First-principles data

orthorhombic Pb6LaO7Br (#63) was studied in r2SCAN+rVV10 shifted to the HSE06 gap, where its onset of direct absorption at 1 per μm equals 3.04 eV, its computed onset above band gap equals 0.36 eV, its onset of direct absorption at 10 per μm equals 3.54 eV, its direct absorption at 589 nm equals 0.00 per μm and its efficiency of an ideal solar cell 0.5 μm thick by direct absorption equals 3.7 %.
C10H6Br2O2S3 (P-1) was studied in r2SCAN+rVV10 shifted to the HSE06 gap, where its onset of direct absorption at 1 per μm equals 3.49 eV, its computed onset above band gap equals 0.02 eV, its onset of direct absorption at 10 per μm equals 3.53 eV, its direct absorption at 589 nm equals 0.00 per μm and its efficiency of an ideal solar cell 0.5 μm thick by direct absorption equals 1.3 %.
Within r2SCAN shifted to the HSE06 gap, LaMgB3O7 (Cmme) is found to have an onset of direct absorption at 1 per μm of 6.13 eV, a computed onset above band gap of 0.03 eV, an onset of direct absorption at 10 per μm of 6.88 eV, a direct absorption at 589 nm of 0.00 per μm and an efficiency of an ideal solar cell 0.5 μm thick by direct absorption of 0.0 %.
monoclinic GeSiS3 (#14) was studied in r2SCAN+rVV10 shifted to the HSE06 gap, where its onset of direct absorption at 1 per μm equals 3.18 eV, its computed onset above band gap equals 0.29 eV, its onset of direct absorption at 10 per μm equals 3.78 eV, its direct absorption at 589 nm equals 0.00 per μm and its efficiency of an ideal solar cell 0.5 μm thick by direct absorption equals 3.5 %.
Within r2SCAN shifted to the HSE06 gap, orthorhombic Li4CaB10O16(OH)4 (#30) is found to have an onset of direct absorption at 1 per μm of 7.41 eV, a computed onset above band gap of 0.56 eV, an onset of direct absorption at 10 per μm of 8.83 eV, a direct absorption at 589 nm of 0.00 per μm and an efficiency of an ideal solar cell 0.5 μm thick by direct absorption of 0.0 %.
Within r2SCAN shifted to the HSE06 gap, orthorhombic barium metavanadate (BaV2O6) (#21) is found to have an onset of direct absorption at 1 per μm of 4.54 eV, a computed onset above band gap of 0.19 eV, an onset of direct absorption at 10 per μm of 4.77 eV, a direct absorption at 589 nm of 0.00 per μm and an efficiency of an ideal solar cell 0.5 μm thick by direct absorption of 0.0 %.
Within r2SCAN+rVV10 shifted to the HSE06 gap, C12H20N14Ni (P-1) is found to have an onset of direct absorption at 1 per μm of 3.52 eV, a computed onset above band gap of 0.21 eV, an onset of direct absorption at 10 per μm of 3.96 eV, a direct absorption at 589 nm of 0.00 per μm and an efficiency of an ideal solar cell 0.5 μm thick by direct absorption of 1.3 %.
Within r2SCAN shifted to the HSE06 gap, tetragonal Li2Sr2Nb4O13 (#139) is found to have an onset of direct absorption at 1 per μm of 4.10 eV, a computed onset above band gap of 1.18 eV, an onset of direct absorption at 10 per μm of 4.27 eV, a direct absorption at 589 nm of 0.00 per μm and an efficiency of an ideal solar cell 0.5 μm thick by direct absorption of 0.4 %.
monoclinic calcium diselenite (CaSe2O5) (#15) was studied in r2SCAN shifted to the HSE06 gap, where its onset of direct absorption at 1 per μm equals 5.04 eV, its computed onset above band gap equals 0.12 eV, its onset of direct absorption at 10 per μm equals 5.10 eV, its direct absorption at 589 nm equals 0.00 per μm and its efficiency of an ideal solar cell 0.5 μm thick by direct absorption equals 0.0 %.
Within r2SCAN+U shifted to the HSE06 gap, tetragonal Mg6MnVO8 (#123) is found to have an onset of direct absorption at 1 per μm of 3.63 eV, a computed onset above band gap of 0.81 eV, an onset of direct absorption at 10 per μm of 4.35 eV, a direct absorption at 589 nm of 0.00 per μm and an efficiency of an ideal solar cell 0.5 μm thick by direct absorption of 0.6 %.
triclinic C12H10F3N3O (#2) was studied in r2SCAN+rVV10 shifted to the HSE06 gap, where its onset of direct absorption at 1 per μm equals 4.73 eV, its computed onset above band gap equals 0.00 eV, its onset of direct absorption at 10 per μm equals 4.83 eV, its direct absorption at 589 nm equals 0.00 per μm and its efficiency of an ideal solar cell 0.5 μm thick by direct absorption equals 0.0 %.
Within r2SCAN shifted to the HSE06 gap, trigonal BaLaIO6 (#149) is found to have an onset of direct absorption at 1 per μm of 4.74 eV, a computed onset above band gap of 0.85 eV, an onset of direct absorption at 10 per μm of 5.24 eV, a direct absorption at 589 nm of 0.00 per μm and an efficiency of an ideal solar cell 0.5 μm thick by direct absorption of 0.0 %.
BaMgO2 (Cmcm) was studied in r2SCAN shifted to the HSE06 gap, where its onset of direct absorption at 1 per μm equals 5.41 eV, its computed onset above band gap equals 0.73 eV, its onset of direct absorption at 10 per μm equals 6.02 eV, its direct absorption at 589 nm equals 0.00 per μm and its efficiency of an ideal solar cell 0.5 μm thick by direct absorption equals 0.0 %.
triclinic C14H15NO (#2) was studied in r2SCAN+rVV10 shifted to the HSE06 gap, where its onset of direct absorption at 1 per μm equals 4.77 eV, its computed onset above band gap equals 0.11 eV, its onset of direct absorption at 10 per μm equals 5.60 eV, its direct absorption at 589 nm equals 0.00 per μm and its efficiency of an ideal solar cell 0.5 μm thick by direct absorption equals 0.0 %.
Within r2SCAN shifted to the HSE06 gap, monoclinic CaNpVO6 (#15) is found to have an onset of direct absorption at 1 per μm of 3.48 eV, a computed onset above band gap of 0.05 eV, an onset of direct absorption at 10 per μm of 3.75 eV, a direct absorption at 589 nm of 0.00 per μm and an efficiency of an ideal solar cell 0.5 μm thick by direct absorption of 1.3 %.
Within r2SCAN shifted to the HSE06 gap, monoclinic PrSbO4 (#14) (remark: 4f levels left out) is found to have an onset of direct absorption at 1 per μm of 4.36 eV, a computed onset above band gap of 0.28 eV, an onset of direct absorption at 10 per μm of 5.12 eV, a direct absorption at 589 nm of 0.00 per μm and an efficiency of an ideal solar cell 0.5 μm thick by direct absorption of 0.0 %.